Within ωB97M-V/SMD//B3LYP-D4, Ga(OH)2(H2O)-NHGa(OH)2(H2O) in water (before any attack on the bond shown by the dash, its lowest tautomer has a proton moved) is found to have a Wiberg index of the scissile Ga–N bond to the leaving group of 0.54, an IAO charge on the central Ga atom of 1.39 e, a charge of the departing N atom in the intrinsic atomic orbital basis of -0.96 e, an E_HOMO of -10.765 eV and an energy of the lowest unoccupied molecular orbital (which may be diffuse) of 0.337 eV.
TS1 for Ga–N cleavage by HF in the GaN cluster model Ga(OH)2(H2O)-NHGa(OH)2(H2O) in aqueous solution (3 further explicit waters, etchant at 1 mol/L, a path on which the metal first binds the new group; at this point: Ga-F forms and H transfer) was studied in ωB97M-V/SMD//B3LYP-D4, where its Wiberg index of the scissile Ga–N bond to the leaving group equals 0.54, its IAO charge on the central Ga atom equals 1.35 e, its charge of the departing N atom in the intrinsic atomic orbital basis equals -0.95 e and its WBI(Ga–F, forming) equals 0.09.
the second activated complex formed as HF splits the gallium–nitrogen bond of Ga(OH)2(H2O)-NH2 (a cluster mimicking GaN) in aqueous solution (3 further explicit waters, etchant at 1 mol/L, a path on which the metal first binds the new group; at this point: Ga-N breaks) was studied in ωB97M-V/SMD//B3LYP-D4, where its Wiberg index of the scissile Ga–N bond to the leaving group equals 0.09, its IAO charge on the central Ga atom equals 1.41 e and its charge of the departing N atom in the intrinsic atomic orbital basis equals -0.84 e.
TS1 for Ga–N cleavage by NH3 in the GaN cluster model Ga(OH)2(H2O)-NHGa(OH)2(H2O) in aqueous solution (3 further explicit waters, etchant at 1 mol/L, a path on which the metal first binds the new group; at this point: Ga-N forms) was studied in ωB97M-V/SMD//B3LYP-D4, where its Wiberg index of the scissile Ga–N bond to the leaving group equals 0.51, its IAO charge on the central Ga atom equals 1.32 e, its charge of the departing N atom in the intrinsic atomic orbital basis equals -0.95 e and its WBI(Ga–N, forming) equals 0.10.
the first transition state in the aqueous cleavage of the Ga-N bond of Ga(OH)2(H2O)-NHGa(OH)2(H2O) (a cluster model of GaN) by acetic acid (3 further explicit waters, etchant at 1 mol/L, a path on which the metal first binds the new group; at this point: Ga-O forms and H transfer) was studied in ωB97M-V/SMD//B3LYP-D4, where its Wiberg index of the scissile Ga–N bond to the leaving group equals 0.53, its IAO charge on the central Ga atom equals 1.30 e, its charge of the departing N atom in the intrinsic atomic orbital basis equals -0.95 e and its WBI(Ga–O, forming) equals 0.21.
Within ωB97M-V/SMD//B3LYP-D4, the second transition state in the aqueous cleavage of the Ga-N bond of [Ga(OH)3-NH2]⁻ (a cluster model of GaN in an alkali) by HF with H3O⁺ (3 further explicit waters, etchant at 1 mol/L, its parts already together, a path on which the metal first binds the new group; at this point: Ga-N breaks) is found to have a Wiberg index of the scissile Ga–N bond to the leaving group of 0.11, an IAO charge on the central Ga atom of 1.40 e and a charge of the departing N atom in the intrinsic atomic orbital basis of -0.83 e.
the second transition state in the aqueous cleavage of the Ga-N bond of Ga(OH)2(H2O)-NHGa(OH)2(H2O) (a cluster model of GaN) by two HF (3 further explicit waters, etchant at 1 mol/L, its parts already together, a path on which the metal first binds the new group; at this point: Ga-F forms) was studied in ωB97M-V/SMD//B3LYP-D4, where its Wiberg index of the scissile Ga–N bond to the leaving group equals 0.53, its IAO charge on the central Ga atom equals 1.35 e, its charge of the departing N atom in the intrinsic atomic orbital basis equals -0.95 e and its WBI(Ga–F, forming) equals 0.16.
the first transition state in the aqueous cleavage of the Ga-N bond of Ga(OH)2(H2O)-NHGa(OH)2(H2O) (a cluster model of GaN) by two HF (3 further explicit waters, etchant at 1 mol/L, its parts already together, a path on which the metal first binds the new group; at this point: Ga-F forms and H transfer) was studied in ωB97M-V/SMD//B3LYP-D4, where its Wiberg index of the scissile Ga–N bond to the leaving group equals 0.52, its IAO charge on the central Ga atom equals 1.34 e, its charge of the departing N atom in the intrinsic atomic orbital basis equals -0.96 e and its WBI(Ga–F, forming) equals 0.15.